Simulation summary

SrZr(PO4)2 (P-1); HSE; calculated band gap 6.10 eV
Rb$_2$CaCl$_4$ (rubidium calcium chloride) (I4/mmm); r²SCAN+rVV10; modulus of rigidity 10 GPa; Young modulus 26 GPa
PbTi$_2$O$_6$ (lead titanium oxide) (C2/m); r²SCAN+U; bulk elastic modulus 159 GPa
C$_6$F$_8$ (P2$_1$/c); r²SCAN+D4; E$_{form}$ -1.09 eV atom⁻¹
Ca$_8$Zn$_3$CoSi$_8$O$_{28}$ (P$\bar{4}$); r²SCAN+U; calculated band gap 3.65 eV
ScSbS$_3$ (Pnma); r²SCAN+rVV10; bulk elastic modulus 39 GPa
Ti2ZnIn (P4/mmm); GGA-PBEsol; bulk elastic modulus 115 GPa
V$_2$RuB$_2$ (vanadium ruthenium boride) (P4/mbm); r²SCAN; volume per atom 9.9 Å³ per atom
BaCuScS3 (Cmcm), (011) surface; r²SCAN; surface formation energy 0.57 J m⁻²
Sr$_2$MnZrO$_6$ (strontium manganese zirconium oxide) (Fm$\bar{3}$m); r²SCANh; calculated smallest direct band-gap energy E$_g$,dir 3.28 eV; ρ 5.64 g/cm^3; formation energy with respect to competing phases -3 meV/atom
aluminate sodalite Ca$_4$Al$_6$O$_{12}$S; r²SCAN; E$_{form}$ -3.24 eV atom⁻¹
La$_5$Rh$_{15}$B$_4$ (lanthanum rhodium boride) (P4/mmm); r²SCAN; E$_{form}$ -0.67 eV atom⁻¹
Fe2MnAl (I4/mmm); the RPA on formation and cohesion (on r²SCAN's orbitals) (remark: from α-Mn); RPA formation energy -0.099 eV atom⁻¹
(110)-oriented K$_2$SiN$_2$ surface (Ibam); r²SCAN; surface formation energy 0.31 J m⁻²
Ti4ZnSi7 (I-4m2); r²SCAN; ρ 4.38 g/cm^3; formation energy with respect to competing phases 33 meV/atom; cohesive energy of the solid 4.92 eV atom⁻¹; DOS at E$_F$ 0.37 per eV per atom
YMoO$_3$ (yttrium molybdenum oxide) (Pnma), gap: HSE06, wavelength: 589, thickness: 500; r²SCAN+U with independent particles and HSE06's gap, at 589 nm; refractive index at 589 nm (for photon energies below the direct gap) 2.35; double refraction at 589 nm (if that is longer than the direct-gap wavelength) 0.105
Sr$_2$CeMnO$_6$ (strontium cerium manganese oxide) (P2$_1$/c); r²SCAN+U; largest altermagnetic band splitting 0.09 eV; mean altermagnetic band splitting 0.015 eV; energy of the lowest non-altermagnetic order relative to the lowest altermagnetic order -0.1 meV per magnetic atom
NiV2Te2O10 (P-1), start: r²SCAN; DFT (r²SCAN); E$_g$ (r2SCAN starting point of G0W0) 1.93 eV
Sb$_2$(SO$_3$)$_2$(SO$_4$) (C2/c); GW (G₀W₀@r²SCAN); calculated band gap 6.35 eV
kyanite (Al2SiO5) (P-1); r²SCAN; modulus of rigidity 134 GPa; Young modulus 327 GPa; vs measured: shear modulus = 96.6 GPa (kyanite, 298 K); Al2SiO5 (sillimanite, Pnma): Young's modulus = 236 GPa (single crystal, isotropic average)
intermetallic MnCo (P4/mmm); revTPSS; largest atom-resolved magnetic moment 2.45 Bohr magnetons; J$_s$ 0.00 T; magnitude of the spin polarization at the Fermi level 0.00 %; energetic preference for ferromagnetism over the lowest-lying alternative ordering -291 meV per magnetic atom
Fe4Al3Si (P4/mmm); r²SCAN; largest atom-resolved magnetic moment 2.56 Bohr magnetons; J$_s$ 0.00 T; magnitude of the spin polarization at the Fermi level 0.00 %; energetic preference for ferromagnetism over the lowest-lying alternative ordering -28 meV per magnetic atom
Ca2RhO4 (Cmce); r²SCAN+DMFT at 600 K; relative DMFT spectral weight of the magnetic ions at the poorer gap edge (taken as 0 for no gap or a gap set by a wide band) 0.00 %
Li5Ni2CoMn2O10 (P1); r²SCAN+U; E$_{form}$ -1.89 eV atom⁻¹